We ran r2SCAN with semicore states on an O atom (bonded to 2 In, 1 Ga and 1 Zn at 1.86 to 2.22 Å) in InGaZnO₄ (amorphous, low density, 5.53 g/cm³) (quenched structure 3, no defects) (remark: such values missed their lab check; a learned potential made the glass) and found that its C_Q(¹⁷O) is -3.36 MHz. We ran r²SCAN on an O atom (bonded to 3 Ga; 3.66 Å from the defect) at an O vacancy holding one H (charge +1; as H on metal; the missing O was bonded to 3 Ga; nearest metals Ga at 1.8 Å, Ga at 1.9 Å, Ga at 2.4 Å, Ga at 3.3 Å and Ga at 3.6 Å) in amorphous Ga2O3 (remark: such values missed their lab check; a learned potential made the glass) and found that its C_Q(¹⁷O) is 3.88 MHz and its EFG tensor asymmetry is 0.08.